Calculated properties

Formula & Symmetry & System & Theory & Result \\
\hline
Al$_2$CS & R-3m & - & DFT (r2SCAN) & net spin moment 0.0 μ_B/atom \\
FeAsS (001) surface & P2$_1$/c & no spin & r2SCAN+rVV10 & surface energy 1.5 J m-2 \\
Fe$_3$Rh & P4/mmm & - & DFT-PBEsol & mean spin polarisation of the phonon-limited current 73 %; largest phonon-limited transport spin polarisation along any direction 76 %; unsigned mean current spin polarisation with phonon scattering alone 73 %; phonon-limited resistivity along the most conductive direction at 300 K 8.00 μΩ·cm \\
MnPdO$_4$ (110) surface & Cmmm & - & DFT (r2SCAN) & surface energy 1.5 J m-2 \\
Gd$_2$ZrO$_5$ & Cmcm & - & DFT (r2SCAN) & net spin moment 0.0 μ_B/atom \\
MgBeTe$_2$ & I-42d & - & r2SCAN+rVV10 & density ρ 4.37 g/cm3; E$_{compound}$ − E$_{competing}$ phases 38 meV per atom; E$_{coh}$ per atom 3.38 eV atom⁻¹ \\
orthorhombic MgGeN$_2$ & Pna2$_1$ & - & an optimally tuned hybrid (PBE-based) & tuned fraction of short-range exact exchange 24.5 %; second central moment of the Wannier function used in the tuning procedure 1.35 Å² \\
ZrGa$_2$ & Cmmm & - & DFT (r2SCAN) & density ρ 7.21 g/cm3; E$_{compound}$ − E$_{competing}$ phases 26 meV per atom; E$_{coh}$ per atom 4.41 eV atom⁻¹; DOS at the Fermi level 0.31 per eV per atom \\